| crystal | symmetry | system | theory | remark | formation energy [eV] |
|---|---|---|---|---|---|
| Hf3Zr2S6Se4 | P3m1, no. 156 | neutral vacancy on the S sublattice (VS) (site 2 of 6), 45-atom simulation cell, with respect to the elemental phases | r2SCAN+D3(BJ) | - | 4.09 |
| NaBaIrH6 | F-43m, no. 216 | neutral Na-on-Ir antisite (NaIr), 72-atom simulation cell, with respect to the elemental phases | SCAN+rVV10 | doubtful: it includes the strain energy of another functional's geometry | 8.27 |
| RbGeO6I | P312, no. 149 | neutral vacancy on the O sublattice (VO), 27-atom simulation cell, with respect to the elemental phases | DFT-LDA | doubtful: it includes the strain energy of another functional's geometry | 0.83 |
| Ca2Ni3GaGe4 | P-4m2, no. 115 | neutral Ni-on-Ge antisite (NiGe) (site 2 of 3), 30-atom simulation cell, with respect to the elemental phases | PET-OMat-S (machine-learned potential) | - | 0.82 |
| AgIn2 | Fm-3m, no. 225 | neutral In-on-Ag antisite (InAg), In-rich case, periodic cell with 24 atoms | GGA-PBEsol | doubtful | 0.33 |
| Sr2RhNi3Sb4 | P-4m2, no. 115 | neutral vacancy on the Ni sublattice (VNi) (4-fold site), 30-atom simulation cell, with respect to the elemental phases | PET-OMat-S (machine-learned potential) | - | 0.32 |
| Pt5Ag | P4/mmm | neutral Ag vacancy, 24-atom cell, Pt-rich | GGA-PBEsol | doubtful | 1.54 |
| Ge6Si5C | Pm, no. 6 | neutral Si-on-Ge antisite (SiGe) (site 5 of 6), 72-atom simulation cell, with respect to the elemental phases | r2SCAN meta-GGA | - | -0.08 |
| Ag4SnBi | F-43m, no. 216 | neutral vacancy on the Sn sublattice (VSn), 24-atom simulation cell, with respect to the elemental phases | HSE06 hybrid DFT | doubtful: it includes the strain energy of another functional's geometry | 0.47 |
| BaIn2Sb | P4mm, no. 99 | neutral Sb-on-In antisite (SbIn), 32-atom simulation cell, with respect to the elemental phases | r2SCAN meta-GGA | - | 0.69 |
| InGa3Al3N7 | R3m | neutral Ga vacancy (site 2 of 3), 42-atom cell, from the pure elements | HSE06 hybrid DFT | doubtful: it includes the strain energy of another functional's geometry | 7.68 |
| JBW zeolite SiO2 | - | neutral vacancy on the Si sublattice (VSi) (site 2 of 2), Si-rich case, periodic cell with 36 atoms | GGA-PBEsol | - | 16.35 |
| Hf4BC3 | Pm-3m, no. 221 | neutral Hf self-interstitial (Hf_i), 32-atom simulation cell, with respect to the elemental phases | r2SCAN meta-GGA | doubtful | 8.16 |
| Ba3Fe2SnO9 | P4/mmm | neutral Ba vacancy (site 1 of 2), 30-atom cell, from the pure elements | r2SCAN meta-GGA | - | 9.24 |
| ScHf3N2 | P-3m1 | neutral H interstitial, 36-atom cell, from the pure elements | DFT-LDA | doubtful: it includes the strain energy of another functional's geometry | -1.47 |
| ZrTaS2Te2 | P3m1, no. 156 | neutral vacancy on the Te sublattice (VTe) (next to 3 Ta), 24-atom simulation cell, with respect to the elemental phases | optB88-vdW | doubtful: it includes the strain energy of another functional's geometry | 1.68 |